Simulation summary

According to MVS, Ba2CaSnTe4 in P2/m (remark: doubtful) has an electron effective mass of 0.40 m_e.